First-principles data

Compound	Space group	System	Method	Remark	Result
0.25 ML O(hcp)/Ru(0001)-(2×2)	-	Cl atom (in C2H6ClSi; bonded to Si, and to Ru of the surface) of reacted SiMe2Cl2 (split into C2H6ClSi (on O and Ru) and Cl (on Ru)), adsorbed at an areal density of 0.99/nm²	r²SCAN+rVV10	other products may be lower	r(Cl-Si) 2.14 angstrom; adsorbate–substrate bond distance d(Cl–Ru) 2.58 angstrom; height h above the top non-H atom of the adsorbate-free slab 1.3 angstrom
tetragonal (P42/nmc) ZrO2 with La on 6.25% of the cation sites, compensating vacancies on 1.56% of the O sites and uncompensated vacancies on 1.56% of the O sites	-	stress-free, one quasi-random Zr30La2O62 cell	HSE06	the same calculation in r2SCAN+rVV10 missed its lab check; the tetragonal cell is distorted, and is tetragonal only on average	orientationally averaged static dielectric constant, clamped cell 51.0; smallest principal static relative permittivity, strain-clamped 21.5; ε2^S (static, ε1^S ≤ ε2^S ≤ ε3^S, principal values) 51.0; highest principal static relative permittivity at constant strain 80.7
formation of [VO2F(OH)]⁻ and H2O from [VO2(OH)2]⁻ and HF in aqueous media	-	-	ωB97M-V/C-PCM//B3LYP-D4 with no outer waters	not checked against measurements, and ωB97M-V/SMD's mean absolute error on binding constants is 8.1 log units	log K at 25 °C 8.3
amorphous InGaZnO_x (In/Ga/Zn molar ratio 1/2/1)	-	Ga atom (with a share of the trapped electrons; neighbours O at 1.83, 1.90 and 1.91 Å; nearest metal In at 2.64 Å; 2.0 Å from the defect) at an O vacancy (charge 0; the missing O was bonded to 3 In and 1 Ga; nearest metals In at 1.3 Å, Ga at 2.0 Å, In at 2.4 Å, In at 2.5 Å and Zn at 3.1 Å)	r²SCAN	a learned potential made the glass	Δns in the atomic sphere relative to the same atom without the defect 0.07
CN adlayer on Si-terminated NbSi2(10-12)	-	lateral cell area: 1.53 nm²	RPBE//rev-vdW-DF2	not checked against measurements; lies above a mixture of thinner and denser layers in rev-vdW-DF2	coverage-dependent average formation energy per adsorbate, θ = 7.8 nm⁻², relative to CH4, NH3 and H2 in the gas phase 2.97 eV
bulk MgO	Fm-3m	etch reaction MgO(s) + 2 CH3COOH(g) → Mg(CH3COO)2(g) + H2O(g)	r²SCAN+rVV10	-	ΔE_overall per atom removed 1.00 eV
amorphous InGaZnO4	-	Zn atom (bonded to 4 O; 2.97 Å from the defect) at interstitial H (charge -1; as H on metal; nearest metals Ga at 1.5 Å, Zn at 2.3 Å, Ga at 2.5 Å, Ga at 2.9 Å and Zn at 3.0 Å)	r²SCAN	not checked against measurements; a learned potential made the glass; the structure isn't a minimum in HSE06; usually not the lowest form at this charge; without the cell's charged background, about 0.2 eV higher per unit of positive charge; with the core hole its sign may differ	Zn 1s binding energy shift in the initial-state approximation, relative to the Zn mean in the pristine film -0.14 eV; initial-state contribution to the Zn 1s binding energy shift, referenced to the same atom with no defect present 0.11 eV
PF3 adsorbed on Al-terminated RuAl(100)	-	-	rev-vdW-DF2	this method missed its lab check; an adsorbate has partly split; some starts fell apart, so it may be short-lived	binding energy to the surface (negative if bound) -1.81 eV; formation energy taking HF(g), PH3(g) and H2(g) as reference states -3.21 eV
otherwise clean silicon(001)-2×1, strained by −1.5% in-plane	-	reaction GeH3* → GeH2* + H* (decomposition of an adsorbed fragment; the group's H moves to a surface Si atom that is three or more bonds from its site, and its Ge atom bonds to a surface Si atom that is bonded to its site) at the two atoms of one dimer (Si-GeH3 and Si-H), lateral cell area of 2.29 nm²	r²SCAN+rVV10	a bare dimer is flat rather than buckled in some state; other bonds change too; the path was followed in a higher electronic state	ΔZPE of reaction 0.01 eV
amorphous SiO2 with 4.1 OH per nm²	-	B atom (in BCl; bonded to Cl, and to 2 O of the surface) of the adsorbed product of the step O-H* + O-BCl2* → (O)2BCl* + HCl (earlier: BCl3 binds at O-H and loses Cl as HCl), coverage 0.69 per nm²	r²SCAN ΔSCF on r²SCAN+rVV10 geometries	its lab check passed, but had no case like this; one small patch, and a learned potential made the glass; the surface is metastable, as it has a lower form; the product may have lower forms	B 1s binding energy (referenced to the vacuum level of the adsorbate-free surface, calibrated to one measured line) 199.15 eV
Zn-doped antipolar orthorhombic Pbca ZrO2 with 6.25% Zn on the cation sites and 3.12% charge-compensating O vacancies on the O sites	-	unstressed, disorder represented by a single Zr30Zn2O62 quasirandom cell	r²SCAN	not checked against measurements	shortest cell edge in the pseudocubic setting 5.051 angstrom; intermediate axis length of the pseudocubic unit cell 5.124 angstrom; long-axis lattice parameter of the pseudocubic cell 5.230 angstrom
the reaction MoO2Cl2* → MoOCl2* + O* on Mo(110) precovered with 10.7 Si per nm²	-	1.12 nm² cell	rev-vdW-DF2	this method missed its lab check on clean surfaces' barriers; the barrier may be too high, as the path starts above the reactants' lowest state; the saddle has no imaginary mode on a rigid slab; the surface itself rearranges	energy of the activated complex relative to the reactant in the gas phase -1.38 eV; transition-state energy relative to that on the clean surface, both referenced to the gas phase 3.33 eV
cyclo[CCCH2CH2CH(O)CCHCH2] adsorbed on Ir(211)	-	-	r²SCAN+rVV10//rev-vdW-DF2	the same calculation in rev-vdW-DF2 missed its lab check	formation energy taking H2O(g), CH4(g) and H2(g) as reference states 7.51 eV
gaseous [ZnMe(vinyl)]2	-	-	PBE0-D3(BJ)	-	molecular dipole 0.68 D; highest occupied molecular orbital eigenvalue, ε_HOMO -7.16 eV; theoretical E_LUMO − E_HOMO 5.70 eV; E_ZPE 405.8 kJ mol⁻¹; S⦵(298 K) 504 J/(mol K); harmonic frequency of the strongest IR band 422 cm^-1
zero-bias MIM junction of FE Hf0.5Zr0.5O2(001) (Pca2_1) with W(110) on both sides	-	8 cation planes thick, ordered alloy, bcc W strained to fit the film, abrupt single-domain model, polarization counted from cubic fluorite, with 1/2 O removed and 1/2 F added for each outermost cation at its top interface, polarized away from the top interface, planes counted from the interface that the polarization points away from	r²SCAN+rVV10	not checked against measurements	avg. cation Bader charge, cation plane no. 1 2.46 e; avg. cation Bader charge, cation plane no. 2 2.67 e; avg. cation Bader charge, cation plane no. 3 2.67 e; avg. cation Bader charge, cation plane no. 4 2.67 e; avg. cation Bader charge, cation plane no. 5 2.67 e; avg. cation Bader charge, cation plane no. 6 2.67 e
bcc Mo(110) / Zr-terminated CuAl2-type Zr2Si(110) junction	-	bottom layer first, 10 lower to 3 upper surface cells, strain at most 1.5%, close-packed rows parallel	LAK + Landauer transport	the same calculation in r2SCAN missed its lab check on sharp joins of pure metals; an idealized interface	resistance-area product 4.55 fΩ m²; R̄ (incident from bottom Mo) 86.3 %; average reflection probability of electrons arriving from the overlying Zr2Si 47.8 %; ballistic Landauer conductance per unit area 0.1474 ×10¹⁵ S/m²
bixbyite In2O3	Ia-3	Cl on O's site next to a vacancy of O, in the lowest form on its migration path	PBEsol	a rival form or path lies close; not checked against measurements	lowest principal value of the force dipole tensor at defect charge q = +3, Fermi level at the top of the valence band (positive when it dilates the crystal) 10.7 eV; elastic dipole tensor, middle principal component, q = +3, EF at VBM, positive if the defect expands the lattice 16.5 eV; maximum principal elastic dipole, charge +3, EF − E_VBM = 0 (positive for expansion) 20.6 eV
dissociative ionization of gas-phase AsF4 by electron impact to give AsF3⁺ + F + 2e⁻	-	-	PBE0-D3(BJ)//ωB97X-D3(BJ)	not checked against measurements	thermochemical threshold Eth(0 K) 13.71 eV
MoO2(C4H3O5)(OH)²⁻ ion in water solution	-	distorted octahedral, singlet, ligand bound by 1 alcohol O and 2 carboxyl O; ligand, in any protonation state: L-malate	B3LYP-D4/C-PCM with no outer waters	-	maximum harmonic vibrational wavenumber 3757 cm^-1
gaseous SiH(NMe2)	-	name: (dimethylamido)hydridosilicon	B2GP-PLYP-D3(BJ)//ωB97X-D3(BJ)	not checked against measurements; more diffuse functions might bind the anion more; the ion is at best metastable	adiabatic electron affinity (AEA) 0.01 eV; VDE of the anion 0.17 eV
cubic Cu	Fm-3m, no. 225	step running along the [1-10] direction on the (110) facet, no reconstruction, monolayer-high, from the (9 9 -1) vicinal surface with 16.1 Å wide terraces	RPBE on rescaled PBEsol geometries	the same calculation in r2SCAN+rVV10 missed its lab check; not converged with the slab's thickness or the k-mesh	formation energy per step-edge period -8 meV; step formation energy β per unit length -3.1 meV/Å
C	Fd-3m	As on C's site next to Mg on C's site, in its lowest form at each charge	DD-r²SCAN	-	lowest principal value of the force dipole tensor at defect charge q = -1, Fermi level at the top of the valence band (positive when it dilates the crystal) 36.6 eV; elastic dipole tensor, middle principal component, q = -1, EF at VBM, positive if the defect expands the lattice 69.0 eV; maximum principal elastic dipole, charge -1, EF − E_VBM = 0 (positive for expansion) 69.0 eV
orthorhombic Li2In	Cmcm, no. 63	geometry optimized at the r²SCAN level, axis convention c < a < b	PBEsol	-	ballistic conductance per unit area across the (001) plane 0.577 ×10¹⁵ S/m²; ballistic conductance per unit area across the (100) plane 0.471 ×10¹⁵ S/m²; ballistic conductance per unit area across the (010) plane 0.369 ×10¹⁵ S/m²; ballistic conductance per unit area across the (110) plane 0.466 ×10¹⁵ S/m²; ballistic conductance per unit area across the (101) plane 0.515 ×10¹⁵ S/m²; ballistic conductance per unit area across the (011) plane 0.563 ×10¹⁵ S/m²
monoclinic HfO2	P21/c, no. 14	interstitial B (B_i), spin-polarized, total moment 1 μB at charge state +2 and 0 μB at charge state +1, not the lowest-energy structure but a metastable one at charge state +2	HISS	one charge is never the lowest (negative U); such values missed their lab check	Franck–Condon energy EFC in final charge state +2, from the ground-state geometry of initial charge state +1 1.52 eV; Huang-Rhys parameter for charge state +2, from the relaxed geometry of charge state +1 37; effective phonon energy at charge +2, +2/+1 configuration coordinate 37 meV; Franck–Condon energy EFC in final charge state +1, from the ground-state geometry of initial charge state +2 1.51 eV; Huang-Rhys parameter for charge state +1, from the relaxed geometry of charge state +2 35; effective phonon energy at charge +1, +2/+1 configuration coordinate 39 meV
amorphous indium gallium oxide with an atomic In:Ga ratio of 3:1	-	O atom (neighbours Ga at 1.85 Å (which has 4 O), In at 2.24 Å (6 O), In at 2.25 Å (5 O)), pristine structure from quench run 3, 1 eV line broadening, absolute energy scale set by the measured peak of ZnO	LAK with a full core hole on r²SCAN geometries	such values missed their lab check; a learned potential made the glass	E_onset (O K-edge, σ = 0.25 Mb) 531.64 eV; center of mass of the O K-edge XAS spectrum between 528 and 548 eV 538.28 eV; O K-edge NEXAFS peak position (1st of 2) 533.2 eV; photon energy of O K-edge absorption peak 2 of 2 536.5 eV
amorphous InGaZnO_x (In/Ga/Zn molar ratio 1/3/2)	-	O atom (bonded to 1 In, 1 Ga and 2 Zn; 3.68 Å from the defect) at an O vacancy holding two H (charge +2; as one H on metal and a hydroxyl; the missing O was bonded to 2 Ga and 1 Zn; nearest metals Ga at 1.7 Å, Zn at 1.9 Å, Ga at 2.5 Å, Ga at 3.1 Å and In at 3.5 Å)	HSE06 on r²SCAN geometries	such values missed their lab check; a learned potential made the glass	¹⁷O quadrupole coupling constant (C_Q) -2.18 MHz
amorphous InGaZnO_x (In/Ga/Zn molar ratio 5/1/3)	-	In atom (bonded to 5 O at 2.10 to 2.21 Å), quenched sample no. 2, free of defects	HSE06 on r²SCAN geometries	such values missed their lab check, which had only other elements; a learned potential made the glass	¹¹⁵In quadrupolar coupling constant C_Q -187 MHz
alpha-Al2O3	-	Mn atom occupying an Al lattice site (Mn_Al), orientation-averaged, defect charge -1, spin moment 5 μB, concentration 1·10²⁰ cm⁻³, neglecting scattering by free electrons and holes	PBEsol (partly with r²SCAN force constants) + T-matrix and Boltzmann transport	the same calculation in r2SCAN missed its lab check on dopants that give free carriers; the defect's scattering is probably a little low; leaves out scattering by the defect's spin or reorientation	κL (300 K, boundary MFP 20 nm) 10.9 W m⁻¹ K⁻¹; κL (300 K, boundary MFP 100 nm) 17.2 W m⁻¹ K⁻¹; κL (300 K, boundary MFP 1000 nm) 24.9 W m⁻¹ K⁻¹
Mg-doped polar orthorhombic ZrO2 (Pca2₁) with Mg on 9.38% of cation sites and charge-compensating vacancies on 4.69% of O sites	-	unstressed, disorder represented by a single Zr29Mg3O61 quasirandom cell	HSE06	not checked against measurements; a more distorted form of the stress-free polar phase is lower	theoretical VBM–CBM gap (counting any defect levels) 5.18 eV
aqueous conversion of [Ni(H2P2O7)(H2O)5] (octahedral, triplet, ligand bound by 1 phosphoryl O, protonated at phosphoryl O ×2) to [Ni(H2P2O7)(H2O)4] (octahedral, triplet, ligand bound by 2 phosphoryl O, protonated at phosphoryl O ×2)	-	balanced by liquid water; ligand, in any protonation state: pyrophosphate	r²SCAN-D4/SMD//B3LYP-D4 with no outer waters	not checked against measurements	standard Gibbs energy change at 25 °C -6.8 kJ mol⁻¹
gas-phase silyl-transfer TS leading from the reactants SiH(CH3)3 and SiH4 to the products CH3Si(CH3)2SiH3 and H2	-	along the singlet reaction coordinate	ωB97X-D3(BJ)	-	modulus of the imaginary frequency ω‡ 933 cm^-1; r(Si–H) for the extra bond linking the two reactants 2.18 angstrom; Si-H MBO (additional reactant–reactant bond) 0.16; Hirshfeld charge of the first reactant fragment 0.11 e
rock-salt HfN Σ3 (55-1)/(117)[1-10] asymmetric tilt grain boundary	-	-	PBEsol	not checked against measurements; the cut leaves faces that lie above the crystal's plain ones	separation work 3.93 J m-2